First-principles data

trigonal YSiTe3 (P-31m, #162) by r²SCAN + SOC → valence-band spin splitting Δv 0.00 meV, VB spin-splitting coefficient α 0.00 eV Å, conduction band spin-splitting energy 0.00 meV, linear spin-splitting coefficient of the conduction band 0.00 eV Å